Computed values

## Ti<sub>2</sub>CN (space group R-3m)
r2SCAN results
formation energy: -1.50 eV/atom